Computed values

| Compound | Symmetry | Theory | Result |
|---|---|---|---|
| TlNdS2 | Fd-3m | r2SCAN+rVV10 | min. optical phonon freq. 37 1/cm; wavenumber of the lowest infrared-active vibration 37 1/cm; width of the negative-permittivity region between 30 and 330 cm⁻¹ 111 1/cm |
| tetragonal Li₂BiInTe₄ | I-42m | r2SCAN+rVV10 | min. optical phonon freq. 39 1/cm; maximum zone-center phonon frequency with LO-TO splitting 278 1/cm |